DFT results

FePt4Ni4(1 1 0) surface (No. 139) (d_slab = 11.1 Å) was studied in DFT (LDA), where its near-Fermi-level density of states (DOS, window half-width ≈ 0.2 eV) equals 1.225 states/eV per atom, its spin polarisation of the electronic states near the Fermi level equals -32.55 % and its largest on-site spin moment equals 2.844 μB. Within DFT-PBEsol, NbAu4(0 0 1) surface (No. 139) (d_slab = 10.2 Å) is found to have a near-Fermi-level density of states (DOS, window half-width ≈ 0.2 eV) of 0.463 states/eV per atom. Zr2TaMoC4(11-20) surface (No. 160) (d_slab = 6.4 Å) was studied in r2SCAN+SOC, where its near-Fermi-level density of states (DOS, window half-width ≈ 0.2 eV) equals 0.402 states/eV per atom. Ba3Rh (No. 63) was studied in DFT-r2SCAN, where its near-Fermi-level density of states (DOS, window half-width ≈ 0.2 eV) equals 0.924 states/eV per atom.